## trinickel silicide (Ni₃Si) (Pm3̄m), complex of an interstitial N atom and a Ni monovacancy
RPBE + defect scattering theory results
remark: not checked against measurements; may not be converged with the cell's size
residual resistivity increase per at.% of defects, dilute limit: 68.9 μΩ cm per at.%

## titanium disilicide (TiSi₂) (Cmcm), added P atom, having taken the site of one Si, which it pushed off
r2SCAN + defect scattering theory results
remark: not checked against measurements; less reliable, as a host atom has left its site
Tr(Δρ0)/(3c) (c → 0): 54.3 μΩ cm per at.%
residual resistivity increase per at.% of defects along [100], dilute limit: 29.2 μΩ cm per at.%
dρ_0,b/dc (c → 0): 103 μΩ cm per at.%
Δρ0,c per at.% in the dilute limit: 30.6 μΩ cm per at.%

## palladium monosilicide (PdSi) (Pnma), added Cl atom, having taken the site of one Si, which it pushed off
r2SCAN + defect scattering theory results
remark: not checked against measurements; less reliable, as a host atom has left its site
Tr(Δρ0)/(3c) (c → 0): 50.8 μΩ cm per at.%
residual resistivity increase per at.% of defects along [100], dilute limit: 36.4 μΩ cm per at.%
dρ_0,b/dc (c → 0): 58.3 μΩ cm per at.%
Δρ0,c per at.% in the dilute limit: 57.8 μΩ cm per at.%

## Pd2Al3 (P-3m1), O at a vacancy of Pd near Pd on Al's site, replacing one 2d Al atom
LAK + defect scattering theory results
remark: not checked against measurements
Tr(Δρ0)/(3c) (c → 0): 29.1 μΩ cm per at.%

## nickel monoaluminide (NiAl) (Pm3̄m), added Al atom, having taken the site of one Ni, which it pushed off
RPBE + defect scattering theory results
remark: not checked against measurements; a host atom left its site as it relaxed; may depend on the cell's size
residual resistivity increase per at.% of defects, dilute limit: 10.9 μΩ cm per at.%

## Al₆Re (Cmcm), Cl substituting for Al in an off-center position, the 8g Al site
LAK + defect scattering theory results
remark: not checked against measurements; only the initial slope, as a whole at.% may add far less
Tr(Δρ0)/(3c) (c → 0): 93.4 μΩ cm per at.%

## tantalum trialuminide (Al₃Ta) (I4/mmm), complex of an interstitial N atom and an Al monovacancy, vacancy on the 4d Al site, D022 structure
LAK + defect scattering theory results
remark: not checked against measurements; only the initial slope, as a whole at.% may add far less; spin-orbit coupling would change it
Tr(Δρ0)/(3c) (c → 0): 205 μΩ cm per at.%

## Rh₂Si (Pnma), complex of an interstitial C atom and a Rh monovacancy, vacancy on the 4c Rh site whose nearest neighbor is Si at 2.39 Å
r2SCAN + defect scattering theory results
remark: not checked against measurements
Tr(Δρ0)/(3c) (c → 0): 64.6 μΩ cm per at.%
residual resistivity increase per at.% of defects along [100], dilute limit: 71.0 μΩ cm per at.%
dρ_0,b/dc (c → 0): 72.5 μΩ cm per at.%
Δρ0,c per at.% in the dilute limit: 50.4 μΩ cm per at.%